Within PBEsol, gallium aluminum nitride (GaAlN2) [P3m1] is found to have a calculated smallest direct gap of 2.429 eV. A sheet of W2Se3S (+2.4% biaxial strain in its plane) was studied in PBEsol, where its calculated band gap E_g equals 1.25 eV. Within SevenNet-0 (machine-learned potential), cadmium mercury telluride (Cd2HgTe3) [Imm2] is found to have a B_0 of 34 GPa. PtLiSi [F-43m] (+3% biaxial strain in the (001) plane, other dimensions held) was studied in PBEsol, where its wavenumber of the lowest-lying optical phonon at the Brillouin zone centre (negative if imaginary) equals 228.1 cm-1. Within HSE06@PBE, Ba2SI2 [Ibam] (+3% uniaxial strain along [010], other dimensions held) is found to have a calculated smallest direct gap of 3.708 eV. Ga-III [I4/mmm] was studied in LDA, where its DOS near E_F (about ±0.2 eV) equals 0.373 states/eV per atom, its mean magnitude of the group velocity on the Fermi surface equals 16.45 10⁵ m/s, its elastic modulus C11 equals 75.70 GPa, its elastic modulus C12 equals 55.64 GPa, its elastic modulus C13 equals 69.73 GPa and its elastic modulus C33 equals 61.90 GPa. CaCdPF [P4/nmm] was studied in r²SCAN0, where its calculated smallest direct gap equals 2.882 eV. Within PBEsol, strontium lead titanium oxide (SrPbTi2O6) [I4mm] (-0.75% uniaxial strain along [001]) is found to have an E_strain of 0.220 meV atom⁻¹ and a longitudinal stress in uniaxial tension (+) or compression (−) of -0.759 GPa. Ti4CN [I-4m2] (-0.5% biaxial strain in the (001) plane) was studied in PET-MAD-S 1.6 (machine-learned potential), where its mean atomic volume equals 12.8 Å3/atom. CoAuAl [P3m1] was studied in EAM (force field) (remark: doubtful: it relaxed to a cell whose proportions differ from the given one's by over 8%), where its Voigt–Reuss–Hill shear modulus equals 41.31 GPa, its Hill Young's modulus E_H equals 112.8 GPa, its elastic modulus C11 equals 209.0 GPa, its elastic modulus C12 equals 116.2 GPa, its elastic modulus C13 equals 98.43 GPa and its elastic modulus C33 equals 206.0 GPa. Within PBE+D3, CuAlAsI [R3m] is found to have a calculated band gap E_g of 0.00 eV. La2YTaO7 [Cmmm] was studied in SCAN (remark: doubtful), where its m_e* equals 0.96 m_0.